DFT results

In4Ga2AsP2Sb3 (space group P1) by rSCAN (remark: doubtful: it includes the strain energy of another functional's geometry) -> energy of mixing from In4Ga2P3Sb3 and In4Ga2As3Sb3 in the C2 structure -0.393 meV/atom